Computed values

formula, system, method, remark, result
Bi at the Σ3 (111)[1-10] symmetric tilt grain boundary in fcc Cu, one solute atom per 0.66 nm², GGA-PBEsol, the same calculation in r2SCAN missed its lab check, segregation energy at the preferred site with respect to the substitutional position in bulk Cu (negative = exothermic) 0.02 eV
nitrogen in-diffusion at Mo(110), "N coverage 5.3 nm⁻² (3 per cell), least strongly bound atom, lowest-energy adsorption site → lowest-energy subsurface site (depth ≤ 2.15 Å), others stay on the surface", BEEF-vdW + harmonic transition-state theory on rescaled rev-vdW-DF2 geometries and vibrations, not checked against measurements, log₁₀[k(200 °C)/s⁻¹] -11.2; log₁₀[k(300 °C)/s⁻¹] -7.0; log₁₀[k(400 °C)/s⁻¹] -4.0
C on Si's site with added H near the interface of SiO2 on Si(001), 3.8 Å into the Si from interface 1, r²SCAN, one site in one model; not checked against measurements, "defect binding energy (positive if binding is favorable) relative to H_i placed 7.1 Å inside the Si, with the Fermi energy at the VBM of Si 0.78 eV; energy released on capture of an interstitial H atom from 7.1 Å inside the Si with the Fermi level midway between the VBM and CBM of Si 1.16 eV; energy gained on trapping H from an interstitial site 7.1 Å deep in the Si with EF at the bottom of the Si conduction band 1.17 eV"
vapor-phase elimination of atomic H from HOBr to give BrO, -, ωB97M-V//ωB97X-D3(BJ), not checked against measurements, ΔE_diss(0 K) 4.10 eV
elementary step CHCHCC* → C2H2* + C2* on IrAl(110) with mixed Al/Ir termination, -, r2SCAN+rVV10//rev-vdW-DF2, not checked against measurements, ΔE_rxn (species adsorbed separately) -0.38 eV
wurtzite GaN with 8.33% Y on the cation sublattice, "(0001)-oriented film at -2% biaxial strain, single Ga44Y4N48 special quasirandom structure, monodomain", GGA-PBEsol, the same calculation in r2SCAN+rVV10 missed its lab check, "effective piezoelectric coefficient d33,f of a clamped film along the film normal 2.10 pm/V"
gaseous W(OMe)3, name: trimethoxotungsten, binary-encounter-Bethe (BEB) theory on Hartree-Fock orbitals with an ωB97M-V threshold, not checked against measurements; Hartree-Fock's electronic state may differ from DFT's, peak total electron-impact ionisation cross-section 18.2 Å²; electron kinetic energy at the ionisation cross-section peak (E_peak) 80 eV
Σ27 (115)[1-10] symmetric tilt grain boundary in CsCl-type RuAl, -, r2SCAN + Landauer transport, this method missed its lab check on pure metals' clean boundaries; may not be converged, ASR (area-specific resistance) 0.783 fΩ m²; electron reflection coefficient R (mean) 50.4 %; Landauer conductance per unit area 0.6438 ×10¹⁵ S/m²
single Cs atom on freestanding monolayer h-BN with a divacancy, at its final position after adsorption, r2SCAN+rVV10, this method missed its lab check, distance from the sheet's mid-plane 2.57 Å
cluster of 2 Au atoms on the bare AlN(10-10) surface, without surface reaction, r2SCAN+rVV10, this method missed its lab check, energy of the heaped or upright form less the flat-lying form 0.93 eV
β-phase Si3N4(0001) with surface group densities of 6.0 nm⁻² (NH2) and 6.0 nm⁻² (NH), "reaction N-SiH(NMe2)2* + N2H4 → N-SiH(NMe2)(NHNH2)* + HNMe2 (co-reactant's ligand exchange; following N-H* + SiH(NMe2)3 → N-SiH(NMe2)2* + HNMe2; the grafted Si is bonded to one NH of the surface), slab model with a 1.50 nm² lateral cell", RPBE//r2SCAN+rVV10, not checked against measurements, "pre-reaction adsorption energy, negative when bound 0.05 eV; reaction energy after desorption of the gaseous product, relative to the separated reactants -0.17 eV; reaction energy from separated reactants to separated products, best site found -0.13 eV; reaction energy ΔE, separated reactants → adsorbed products (before desorption) 0.13 eV; energy required to desorb the gaseous product -0.30 eV"
C54 TiSi2(001) / 7 atomic planes of N-terminated rock-salt TiN(111) / bcc Mo(110) junction, "layer sequence from the bottom, lattice-matched with 7:18:20 surface cells, maximum strain of 3.1%, close-packed rows rotated 15° and 0°, each relative to the crystal below, lattice parameters a < b < c", r²SCAN, an idealized interface; a lower structure may exist, interfacial separation between TiN and the underlying TiSi2 1.27 Å; nearest-neighbour Si–N spacing (minimum) between the underlying TiSi2 and the TiN 1.68 Å; nearest-neighbour Si–Ti spacing (minimum) between the underlying TiSi2 and the TiN 2.66 Å; nearest-neighbour Ti–N spacing (minimum) between the underlying TiSi2 and the TiN 1.98 Å; shortest Ti-Ti distance (between the lower TiSi2 and the TiN) 2.83 Å